Computed values

## initially bare Al(111), then modified (added O: 21.8 per nm²), recoil ejection of O from the surface, kick along the outward normal to the O atom, which has 3 O-Al bonds to the surface and is outermost, 0.83 nm² cell at 0 K
r2SCAN results
mean length of its O-Al bonds to the surface (before the kick): 1.80 Å
Bader charge of the kicked O (before the kick): -1.64 e
mean Bader charge of the Al bonded to it (before the kick): 2.47 e